DFT results

Within r2SCAN+rVV10, cubic zirconium mononitride (nonmagnetic calculation) is found to have a density of 7.29 g/cm³, a cohesive energy of 7.41 eV/atom and a states at Fermi level of 0.322 per eV per atom. In the lab, ZrN (NaCl type, Fm-3m) shows a cohesive energy of 7.48 eV per atom. In the lab, ZrN (fcc, Fm-3m) shows a density of 7.32 g/cm³.

Within r2SCAN+rVV10, Ba7Al4Sb9 [Pmmn] is found to have a density of 5.09 g/cm³, an energy above competing phases of -11 meV/atom, a cohesive energy of 3.78 eV/atom and a states at Fermi level of 0.03 per eV per atom. In experiments on it, the density is 5.14 g/cm³ (orthorhombic, single crystal, X-ray density).

Within r2SCAN+rVV10, LiSO3F (lithium fluorosulfate) [#12] is found to have a density of 2.41 g/cm³, an energy above competing phases of -31 meV/atom and a cohesive energy of 4.28 eV/atom.

Within DFT (r2SCAN), umangite (Cu3Se2) is found to have a density of 6.69 g/cm³, an energy above competing phases of -30 meV/atom, a cohesive energy of 3.54 eV/atom and a states at Fermi level of 0.78 per eV per atom. Measurements on it find a density of 6.604 g/cm³ (umangite, X-ray density).

Within r2SCAN+U, Ba7Cu24ZnO32 [P1] is found to have a density of 5.41 g/cm³ and an energy above competing phases of 47 meV/atom.

Within DFT (r2SCAN), c-Zr3N4 [I-43d] is found to have a density of 7.04 g/cm³, an energy above competing phases of 61 meV/atom and a cohesive energy of 6.91 eV/atom. As measured, it has a density of 7.15 g/cm³ (cubic (c-Zr3N4)).

Ba2NbO4 [I4/mmm] was studied in DFT (r2SCAN), where its density equals 6.36 g/cm³, its energy above competing phases equals 5 meV/atom, its cohesive energy equals 6.13 eV/atom and its states at Fermi level equals 0.29 per eV per atom.

Y4AgS2 [Cmcm] was studied in DFT (r2SCAN), where its density equals 5.12 g/cm³, its energy above competing phases equals 0 meV/atom, its cohesive energy equals 5.02 eV/atom and its states at Fermi level equals 0.47 per eV per atom.

CsInI2 [#14] was studied in r2SCAN+rVV10, where its density equals 4.54 g/cm³, its energy above competing phases equals 39 meV/atom and its cohesive energy equals 2.69 eV/atom.

Na2LaCu2Te4 [#12] (nonmagnetic calculation) was studied in r2SCAN+rVV10, where its density equals 5.33 g/cm³, its cohesive energy equals 3.64 eV/atom and its states at Fermi level equals 0.384 per eV per atom.

Within r2SCAN+rVV10, Ho3CBi [#221] is found to have a density of 10.43 g/cm³, an energy above competing phases of 7 meV/atom and a states at Fermi level of 0.54 per eV per atom.

Sc2CuAl3 [R-3m] was studied in DFT (r2SCAN), where its density equals 3.81 g/cm³, its energy above competing phases equals -7 meV/atom, its cohesive energy equals 4.31 eV/atom and its states at Fermi level equals 0.66 per eV per atom.